Calculated properties

Q: What does HSE06 give for an oxygen interstitial in 4H-SiC (4H, q = -2)?
A: The distance between O and its nearest Si neighbour is 1.77 Å, the bond-stretching force constant k between O and its nearest Si neighbor is 7.4 eV/Å², the oxygen–silicon separation for the 2nd through 4th closest neighboring silicon atoms is 1.79 Å, the O–Si stretching force constant for the 2nd to 4th nearest Si atoms is 5.4 eV/Å², the O-C bond length (3 nearest C atoms) is 2.30 Å and the longitudinal force constant Φ_L(O–C) for the 3 C atoms nearest to O is 9.2 eV/Å².